Simulation summary

Within r2SCAN+rVV10, a freestanding (100)-oriented monoclinic HfO2 (P21/c) thin film with a thickness of 6 cation layers (in-plane lattice relaxed, with areas as cut, bare) (remark: the same calculation in HSE06 missed its lab check; the k-mesh can miss a band edge) is found to have an ionisation energy (from the bulk band edge, mean of both faces) of 7.94 eV. Within one-shot HSE06 on r2SCAN+rVV10 orbitals and geometries, a free-standing (111) film of 3 cation layers cut from polar orthorhombic (Pca21) ZrO2 (polar axis c, 1×2 cell, with 1 × (O²⁻ added on the positive face and O²⁻ taken off on the negative face) per 92 Å² cell) (remark: this method missed its lab check; the k-mesh can miss a band edge) is found to have an ionisation energy (from the bulk band edge, polarization's positive face) of 7.97 eV and an ionisation energy (from the bulk band edge, polarization's negative face) of 7.85 eV.